PBE force theorem, Monte Carlo predicts that the rubidium manganese palladium fluoride Rb2MnPdF6 (P4/mmm) (transition: Néel) has a Néel temperature by the force theorem of 564 K.